According to r2SCAN, Hg3Cd5S5Se3 (No. 156) has a softest optical mode frequency at q = 0 (negative if unstable) of 14.07 cm⁻¹.
According to r2SCAN, AgAlGeSe4 (No. 82) has a direction-averaged hole mass m_h (harmonic mean) of 1.158 m₀.
At the HSE06 level, SrCaAuP (No. 216) shows a bulk modulus K of 51 GPa.
At the PET-MAD-S 1.6 (machine-learned potential) level, TaRh2Al (No. 123) shows an elastic constant C44 of 93.23 GPa, a Poisson's ratio from the Hill-averaged bulk and shear moduli of 0.307, a longitudinal acoustic velocity (polycrystalline average) of 5.237 km s⁻¹, an aggregate shear-wave velocity V_S of 2.766 km s⁻¹ and a Debye temperature from elastic constants of 377.4 K.
At the MACE-MPA-0+D3(BJ) (machine-learned potential) level, Ba3Sr3O2Se4 (No. 5) shows a softest optical mode frequency at q = 0 (negative if unstable) of -85.57 cm⁻¹.
At the LDA level, Mo3Se4Te2 (No. 164) shows a ΔH_f of -0.36 eV/atom.
At the PBEsol level, MoAl (No. 129) shows an electrical resistivity at 300 K of 15.4 uOhm cm.
At the SCAN+rVV10 level, La2Hf2O7 pyrochlore shows a ΔH_f of -4.01 eV/atom.
At the HSE06 level, cooperite (PtS) (ε_[100] = -1%, uniaxial) shows a softest optical mode frequency at q = 0 (negative if unstable) of 112.7 cm⁻¹.
According to AM05, Ru2CuAl (No. 123) has an atomic volume of 12.7 Å^3/atom.
At the evGW0@r²SCAN level, CsLiMnTe2 (I-4m2) (+1.6% biaxial strain in the (001) plane, other dimensions held) (remark: not the ground state) shows a calculated band gap of 2.90 eV.
According to MACE-MPA-0 (machine-learned potential), BaPt2Cu4 (I4/mmm) (remark: without LO-TO splitting) has an ω_max(Γ) of 198 cm⁻¹.
At the rMS-RPBEl level, LaLuV2O8 (No. 119) ((001) plane strained biaxially by +1%) shows an atomic volume of 14.6 Å^3/atom.
According to PET-MAD-S 1.6 (machine-learned potential), Y3Li2Ag (No. 123) has a Voigt–Reuss–Hill shear modulus of 20.34 GPa, an aggregate Young's modulus Y (VRH) of 51.62 GPa, an elastic constant C11 of 58.05 GPa, an elastic constant C12 of 28.15 GPa, an elastic constant C13 of 26.90 GPa and an elastic constant C33 of 54.74 GPa.
In experiments on unstrained AgInS2 (chalcopyrite, I-42d), the band gap is 1.9 eV (direct, at unspecified low temperature, electroreflectance). According to optB88-vdW, chalcopyrite AgInS2 (No. 122) (strained +4.5% in shear between [100] and [001]) has a calculated minimum direct band gap of 0.212 eV.
According to PBEsol, HfV3C2N2 (No. 156) has an atomic volume of 9.7 Å^3/atom.